Q: What does r²SCAN give for K2HF (P4/mmm) (remark: without LO-TO splitting)?
A: The ω_max(Γ) is 672 cm-1.

Q: What does MACE-MPA-0 (machine-learned potential) give for TiRu (Pm-3m, No. 221) (using the HfRu cell parameters)?
A: The Voigt–Reuss–Hill shear modulus is 63.71 GPa, the Young's modulus (Voigt–Reuss–Hill average) is 157.0 GPa, the second-order elastic constant C11 is 239.8 GPa, the second-order elastic constant C12 is 26.70 GPa, the second-order elastic constant C44 is 44.54 GPa and the Poisson's ratio from the Hill-averaged bulk and shear moduli is 0.232.

Task: estimate the SevenNet-0+D3(BJ) (machine-learned potential) result for CSiO4 (P-6m2, No. 187).
Answer: V/N 13.6 A^3/atom

Q: What does TPSS give for paraelectric LiNbO3?
A: The computed direct band gap is 2.761 eV.
Experimentally, LiNbO3 (R3c) has a smallest direct gap of 4.0 eV (single crystal, 298 K, direct transition).

Task: estimate the PET-MAD-S 1.6 (machine-learned potential) result for YSc2InN4 (R3m, No. 160) (biaxial ε_∥ = -0.75%, (0001) plane).
Answer: strain energy E_s 1.756 meV/atom and average in-plane stress (tensile positive) -3.120 GPa

Q: What does optB88-vdW give for AlB2As3 (P-6m2, No. 187) (under an applied pressure of 2 GPa)?
A: The computed VBM–CBM gap is 0.00 eV.

Task: estimate the Stillinger-Weber (force field) result for Hg5S3SeTe (R3m) (-4.5% biaxial strain in the (0001) plane).
Answer: V/N 25.9 A^3/atom

Task: estimate the MACE-MPA-0 (machine-learned potential) result for WTeO6 (P4mm, No. 99).
Answer: compression modulus 174 GPa